| Compound | Case | Functional | Remark | Result |
|---|---|---|---|---|
| amorphous phase of In-Ga-Zn-O with 1:3:6 cation stoichiometry | O atom (of a hydroxyl; neighbours Ga at 1.89 Å (which has 4 O), Zn at 2.06 Å (4 O); H at 0.965 Å; 0.97 Å from the defect) at interstitial H (charge +1; as a hydroxyl; nearest metals Ga at 2.4 Å, Zn at 2.6 Å, Zn at 2.7 Å, Zn at 2.8 Å and Ga at 3.2 Å) | r²SCAN ΔSCF | a learned potential made the glass; without the cell's charged background, about 0.2 eV higher per unit of positive charge | O 1s core-level shift (CLS) from the mean O binding energy in the pristine film 1.80 eV |
| pristine C54 TiSi₂(001) | O atom (bonded to 2 H, and to Ti of the surface) of intact adsorbed H2O, θ = 0.64 nm⁻² | RPBE ΔSCF on r²SCAN+rVV10 geometries | not checked against measurements; the thin slab distorts; the surface is metastable, as it has a lower form | O 1s binding energy shift relative to O bonded to 2 H in gas-phase H₂O, with the work function of the adsorbate-free surface added -2.09 eV |
| amorphous phase of In-Ga-Zn-O with 2:1:3 cation stoichiometry | O atom (neighbours Zn at 1.90 Å (which has 4 O), Zn at 1.99 Å (5 O), In at 2.18 Å (5 O), Ga at 2.19 Å (5 O)), non-defective cell, melt-quench realization 2 | r²SCAN ΔSCF | not checked against measurements; a learned potential made the glass | O 1s core-level shift (CLS) from the mean O binding energy in the pristine film -0.55 eV |
| amorphous phase of In-Ga-Zn-O with 2:1:1 cation stoichiometry | O atom (neighbours Ga at 1.84 Å (which has 4 O), Zn at 1.94 Å (3 O), In at 2.10 Å (6 O); 2.87 Å from the defect) at interstitial H (charge -1; as H on metal; nearest metals Zn at 1.6 Å, Zn at 1.7 Å, In at 2.6 Å, Ga at 2.9 Å and Zn at 3.2 Å) | HSE06 ΔSCF on r²SCAN geometries | not checked against measurements; a learned potential made the glass; usually not the lowest form at this charge; includes a lasting rearrangement of the glass; without the cell's charged background, about 0.2 eV higher per unit of positive charge | O 1s core-level shift (CLS) from the mean O binding energy in the pristine film -0.17 eV |